amorphous Ga0.8Mg0.2O1.02N0.25 on 4H-SiC was studied in DFT-r2SCAN (remark: a learned potential made the glass), where its density of the insulating layer equals 4.755 g/cm^3 and its electronic dielectric constant of the gate insulator equals 3.741. TaRu on α-Ga2O3(11-20) was studied in r2SCAN with HSE06 band edges (remark: this method failed its lab check), where its E<sub>c</sub> − E<sub>F</sub> at the interface equals 0.72 eV and its E<sub>F</sub> − E<sub>v</sub> at the interface equals 3.90 eV. Within DFT-r2SCAN, Ni3Si on GaN(000-1) is found to have a γ<sub>int</sub> of 1.70 J m⁻². Within a dielectric-dependent hybrid + spin-orbit coupling, the Ba<sub>0.5</sub>Sr<sub>0.5</sub>HfO<sub>3</sub>/CaZrO<sub>3</sub> interface, pseudomorphic on PbZr<sub>0.25</sub>Hf<sub>0.75</sub>O<sub>3</sub>(001) is found to have a valence band step from CaZrO<sub>3</sub> to Ba<sub>0.5</sub>Sr<sub>0.5</sub>HfO<sub>3</sub> of -0.039 eV, a theoretical bandgap of Ba<sub>0.5</sub>Sr<sub>0.5</sub>HfO<sub>3</sub> of 5.992 eV and a theoretical bandgap of CaZrO<sub>3</sub> of 5.968 eV. GaN with an a-Y<sub>0.7</sub>Ca<sub>0.3</sub>O<sub>1.35</sub> overlayer was studied in r2SCAN with hybrid band edges (remark: a learned potential made the glass), where its valence band step from Y<sub>0.7</sub>Ca<sub>0.3</sub>O<sub>1.35</sub> to GaN equals 0.795 eV. Within r2SCAN+rVV10, ThRh<sub>3</sub>(111) on top of LaB<sub>6</sub>(111) is found to have a separation work of 4.27 J m⁻², a shortest interatomic distance across the interface of 2.25 angstrom and a contact potential of 0.05 eV. the AlAsSb (81.25% Sb)/AlGaSb (62.5% Al) interface, pseudomorphic on InAs(001) was studied in HSE06 + spin-orbit coupling, where its conduction band step from AlAs<sub>0.1875</sub>Sb<sub>0.8125</sub> to Al<sub>0.625</sub>Ga<sub>0.375</sub>Sb equals 0.111 eV, its valence band step from Al<sub>0.625</sub>Ga<sub>0.375</sub>Sb to AlAs<sub>0.1875</sub>Sb<sub>0.8125</sub> equals -0.301 eV, its theoretical bandgap of AlAs<sub>0.1875</sub>Sb<sub>0.8125</sub> equals 1.472 eV and its theoretical bandgap of Al<sub>0.625</sub>Ga<sub>0.375</sub>Sb equals 1.282 eV. Within r2SCAN+rVV10, Mo<sub>2</sub>N(001) on top of hexagonal BN(0001) (remark: this method failed a lab check: work of separation) is found to have a separation work of 0.71 J m⁻². Within HSE06 + spin-orbit coupling, the AlGaAs (43.75% Al)/In<sub>0.0625</sub>Ga<sub>0.9375</sub>As<sub>0.8125</sub>P<sub>0.1875</sub> interface, pseudomorphic on Al<sub>0.9375</sub>Ga<sub>0.0625</sub>As(001) is found to have a conduction band step from Al<sub>0.4375</sub>Ga<sub>0.5625</sub>As to In<sub>0.0625</sub>Ga<sub>0.9375</sub>As<sub>0.8125</sub>P<sub>0.1875</sub> of -0.339 eV, a valence band step from In<sub>0.0625</sub>Ga<sub>0.9375</sub>As<sub>0.8125</sub>P<sub>0.1875</sub> to Al<sub>0.4375</sub>Ga<sub>0.5625</sub>As of -0.193 eV, a theoretical bandgap of Al<sub>0.4375</sub>Ga<sub>0.5625</sub>As of 1.892 eV and a theoretical bandgap of In<sub>0.0625</sub>Ga<sub>0.9375</sub>As<sub>0.8125</sub>P<sub>0.1875</sub> of 1.360 eV. Sr<sub>4</sub>P<sub>2</sub>O(001) on top of Ba<sub>2</sub>ZnAs<sub>2</sub>(010) was studied in r2SCAN+rVV10 with HSE06 band edges, where its valence band step from Ba<sub>2</sub>ZnAs<sub>2</sub> to Sr<sub>4</sub>P<sub>2</sub>O equals -0.58 eV and its conduction band step from Ba<sub>2</sub>ZnAs<sub>2</sub> to Sr<sub>4</sub>P<sub>2</sub>O equals 0.21 eV. Bi(0001) on LiAlO2(100) (γ-LiAlO2 structure) was studied in r2SCAN+rVV10 (remark: this method failed a lab check: a work of adhesion's change between two substrates), where its Young's contact angle equals 99 deg. Within r2SCAN+rVV10, Fm-3m PbTe(100) on I-4 ZnGa2S4(100) is found to have a separation work of 0.31 J m⁻², a shortest interatomic distance across the interface of 2.60 angstrom and an interface dipole (ID) of -1.01 eV. GaP(110) on top of AgAlS<sub>2</sub>(110) was studied in DFT-HSE06 (remark: this method missed its lab check), where its valence band step from AgAlS<sub>2</sub> to GaP equals 1.04 eV and its conduction band step from AgAlS<sub>2</sub> to GaP equals 0.07 eV. Within r2SCAN with HSE06 band edges, the interface between crystalline Hf<sub>3</sub>MoN<sub>4</sub> and a-HfO<sub>2</sub>, interfacial oxygen 2 nm⁻² (remark: a learned potential made the glass; doubtful) is found to have an E<sub>F</sub> − E<sub>v</sub> at the interface of 4.177 eV. Within HSE06 with r2SCAN's spin-orbit shift, the 2D heterostructure WTe<sub>2</sub>/MoSeS is found to have a theoretical bandgap of MoSeS of 1.938 eV and a theoretical bandgap of WTe<sub>2</sub> of 1.139 eV. Ir<sub>3</sub>Si<sub>4</sub>(100) on top of Te(10-10) was studied in r2SCAN+rVV10, where its shortest interatomic distance across the interface equals 2.54 angstrom and its interface dipole (ID) equals 0.14 eV.